Simulation summary

formula, space group, case, method, remark, result
diamond-cubic germanium, Fd-3m, In_Ge-H_i, HSE06 hybrid DFT, shallow levels aren't counted, only stable charge 0 e
tetragonal yttrium orthoniobate, -, Co_Nb, r2SCAN with HSE06 band edges, further charges may be stable, transition level above valence band (-1/-2) 2.57 eV; transition level below conduction band (-1/-2) 2.89 eV; transition level above valence band (-2/-3) 3.26 eV; transition level below conduction band (-2/-3) 2.20 eV
WSe0.5S1.5, P63/mmc, random-alloy phase, r2SCAN+rVV10, -, mean nearest neighbour distances (W–S) 2.41 Å; mean nearest neighbour distances (W–Se) 2.53 Å
(331) cubic Laves phase Ir2Zr surface, -, terminated by Zr over 3 Ir, r2SCAN meta-GGA, -, work function 3.9 eV
tungstenite (tungsten(IV) sulfide), P63/mmc, Fe_W, r2SCAN+rVV10 with HSE06 band edges, -, unpaired electrons (charge +1) 1; unpaired electrons (charge 0) 2; unpaired electrons (charge -1) 3; unpaired electrons (charge -2) 4; unpaired electrons (charge -3) 5
elpasolite ErNaCs2Cl6, -, Er_Na, HSE06 hybrid DFT, 4f levels left out, transition level above valence band (+2/+1) 5.05 eV; transition level below conduction band (+2/+1) 1.66 eV; transition level above valence band (+1/0) 5.92 eV; transition level below conduction band (+1/0) 0.80 eV; transition level above valence band (0/-1) 6.45 eV; transition level below conduction band (0/-1) 0.26 eV
(111) full-Heusler SnZrNi2 surface, -, terminated by Ni over Sn, r2SCAN meta-GGA, -, work function 4.1 eV
Sr0.25Ca0.75SnO3, Pnma, random-alloy phase, HSE06 hybrid DFT, -, computed band gap with spin-orbit coupling 3.98 eV; computed least direct gap 4.21 eV; computed gap bowing 0.23 eV
beta-Ga2O3, C2/m, Ti on Ga's site next to a vacancy of Ga, HSE06 hybrid DFT, v_Ga can rearrange into a lower defect, binding energy (positive if they attract) (Fermi level at the conduction band's bottom) 1.00 eV; binding energy (positive if they attract) (between neutral defects) 2.99 eV
Cr0.5Ta1.5AlC, P63/mmc, random-alloy phase, r2SCAN meta-GGA, -, mixing energy 39.2 meV/atom; interaction parameter 0.418 eV per shared site; density 10.14 g/cm³; volume above Vegard's law 2.3 %
Ga5As3S3, Pmm2, "Ni_Ga, crystallographic site 1a located at 0, 0, 0", HSE06 hybrid DFT, -, transition level above valence band (0/-1) 0.32 eV; transition level below conduction band (0/-1) 1.39 eV; transition level above valence band (-1/-2) 1.47 eV; transition level below conduction band (-1/-2) 0.25 eV
(100) IrLaO3 surface, Pnma, "terminated by 2 O over La, from the bulk band edges", r2SCAN meta-GGA, -, ionization energy 3.9 eV
β-trisilicon tetranitride, -, Al_Si-Al_Si, HSE06 hybrid DFT, -, binding energy (positive if they attract) (Al_Si(0) + Al_Si(0) → Al_Si–Al_Si(0)) 0.20 eV; binding energy (positive if they attract) (Al_Si(-1) + Al_Si(0) → Al_Si–Al_Si(-1)) 0.27 eV; binding energy (positive if they attract) (Al_Si(-1) + Al_Si(-1) → Al_Si–Al_Si(-2)) -0.74 eV
(10-10) 6H-perovskite Ru2MgBa3O9 surface, -, "terminated by half a layer of Ba2Mg2 over O, from the bulk band edges", HSE06 hybrid DFT, -, electron affinity 2.0 eV
(100) InAuY2 surface, P4/mmm, terminated by half a layer of Y over AuIn, r2SCAN meta-GGA, -, outer atoms move out from slab middle (Y) -0.22 Å
Ga2CuAgO4, P-6m2, O_i, r2SCAN with HSE06 band edges, -, emission width at 300 K (electron capture at charge +1) 0.36 eV